* NaBiNi2O6 (P312): r2SCAN meta-GGA magnetic moment 0.00 Bohr magnetons per atom
* antifluorite Li₂Te, H interstitial: r²SCAN, against HSE06's band edges acceptor CTL w.r.t. VBM 1.51 eV, deepest defect transition level, from the nearer of the VBM and CBM 1.51 eV
* (011)-oriented CaCu₂ surface (Imma, No. 74): RPBE Ea(NH₃(g) dissociative adsorption, RPBE) 0.63 eV, RPBE energy barrier for NH₃ dissociation from the molecularly adsorbed state 1.17 eV, NH₃ dissociation TS energy (RPBE) 0.63 eV, RPBE molecular adsorption energy of NH₃ -0.55 eV, final-state energy EFS for NH₃ dissociation (adjacent fragments, RPBE) -0.66 eV
* NaVTeO₆ (P3, No. 143): a learned potential, which relaxed it where DFT didn't volume V from ML-potential-only geometry optimization 12.38 Å3/atom, ΔEf (MLIP-only relaxation) -1.733 eV atom⁻¹, MLIP E_hull (MLIP-relaxed structure) 59 meV/atom
* Li3OI (Cmcm): r²SCAN+D4 magnetic moment 0.00 Bohr magnetons per atom
* (021)-oriented Sr₂Ru₂Al surface (Cmce, No. 64): r2SCAN meta-GGA E_surf 0.79 J/m2
* ThRu₂P₂ (I4/mmm, No. 139): r²SCAN+rVV10 density 9.86 g/cm3, energy above the lowest-energy combination of other phases 64 meV/atom, cohesive energy Ec 6.45 eV atom⁻¹, DOS(EF) 0.52 per eV per atom
* YNi2Si2 (I4/mmm): r2SCAN meta-GGA formation enthalpy -0.87 eV atom⁻¹